{"formula": "LiTaO3", "sg": "R-3c", "case": "-1.5% uniaxial strain along [1-100]", "xc": "PW91", "calculated minimum direct band gap [eV]": 3.239, "expt.": "unstrained LiTaO3 (R3c): smallest direct gap = 4.9 eV (298 K)"}
{"formula": "β-BiAgSe2", "xc": "PBEsol", "remark": "doubtful: the gap is so narrow that the bands may be crossed or inverted", "calculated minimum direct band gap [eV]": 0.737}
{"formula": "SnSi3", "sg": "P3m1", "case": "+2.4% [1-100] uniaxial strain", "xc": "HSE06", "calculated minimum direct band gap [eV]": 0.403}
{"formula": "hexagonal GaInO3", "sg": "P63/mmc", "case": "(11-20) in-plane biaxial strain of -4.5%, no out-of-plane cell relaxation", "xc": "HSE06@PBE", "calculated minimum direct band gap [eV]": 4.502, "expt.": "unstrained GaInO3 (β-Ga2O3 type, C2/m): band gap = 3.3 eV (approximate)"}